DFT results

Crystal  Functional  Remark  log₁₀(k_−1/s⁻¹), reverse step, per site with θ = 1 for each reacting adsorbate, T = 300 °C
reaction Rh(CH3CH(CH2)CH3)F5* → Rh(CH3C(CH2)CH3)F5* + H* on Al/Rh-terminated RhAl(110)  harmonic transition-state theory on RPBE//rev-vdW-DF2  only an estimate, as no saddle converged; a reactant or product has no intact minimum  0.1